interstitial H near the Si(001)/SiO2 interface, depth of 2.7 Å in amorphous SiO2 from interface 1, 1 O neighbor(s) in charge state +1, 1 Si neighbor(s) in charge state -1
functional: hybrid DFT (HSE06)
remark: one site in one model; this method missed its lab check
Fermi-contact term A_iso for H-1, atom of highest spin density, q = 0: 1469.3 MHz